{"formula": "Zn₆TiO₈", "sg": "Fm3̄m, no. 225", "xc": "DFT-PBEsol", "static dielectric constant": 28.4}
{"formula": "RbScTe2", "sg": "P63/mmc", "case": "-0.8% biaxial strain in the (0001) plane", "xc": "DFT-PBEsol", "remark": "doubtful", "static dielectric constant": 16.0}
{"formula": "BeCdSe₂", "sg": "Cm, no. 8", "xc": "DFT-PBEsol", "static dielectric constant": 10.0}
{"formula": "LiHfIrGe", "sg": "F-43m", "xc": "DFT-PBEsol", "static dielectric constant": 26.9}
{"formula": "CaCdNH", "sg": "P6₃mc, no. 186", "xc": "DFT-PBEsol", "static dielectric constant": 12.2}
{"formula": "LuYTl₂Te₃S", "sg": "Pm, no. 6", "xc": "DFT-PBEsol", "remark": "doubtful", "static dielectric constant": 23.4}
{"formula": "Ba₄SeTe₃", "sg": "Pmmm, no. 47", "case": "at a pressure of 4.5 GPa", "xc": "DFT-r2SCAN", "static dielectric constant": 10.8}
{"formula": "Sn3GeO8", "sg": "P-4m2", "case": "-1% biaxial strain in the (110) plane", "xc": "r²SCAN+D3(BJ)-ATM", "static dielectric constant": 14.7}
{"formula": "ScBi₂SbS₆", "sg": "P1, no. 1", "case": "-2.4% [001] uniaxial strain", "xc": "DFT-PBEsol", "static dielectric constant": 35.3}
{"formula": "NaYBi₂O₆", "sg": "R3, no. 146", "xc": "DFT-PBEsol", "remark": "doubtful", "static dielectric constant": 22.3}
{"formula": "InSiS₃", "sg": "P3̄1m, no. 162", "xc": "DFT (LDA)", "static dielectric constant": 13.0}
{"formula": "strontium aluminum niobate", "sg": "Fm3̄m, no. 225", "case": "+4.5% [111] uniaxial strain, lateral dimensions fixed", "xc": "DFT-r2SCAN", "static dielectric constant": 36.4, "measured": "unstrained Sr2AlNbO6 (Fm-3m): static permittivity 19 (ceramic, at 8.3 GHz, sintered in oxygen)"}